We ran HSE06 on r²SCAN geometries on an O atom (bonded to 2 In, 1 Ga and 1 Zn; 2.83 Å from the defect) at an O vacancy holding one H (charge +1; as H on metal; the missing O was bonded to 1 In and 2 Ga; nearest metals Ga at 1.5 Å, Ga at 2.0 Å, In at 2.5 Å, In at 3.2 Å and Ga at 3.6 Å) in non-crystalline InGaZnO4 formed by cooling at 3 kelvin per picosecond (remark: such values missed their lab check; a learned potential made the glass; includes a lasting rearrangement of the glass; the sign means little, as η is near 1) and found that its ¹⁷O QCC (C_Q) is 2.41 MHz.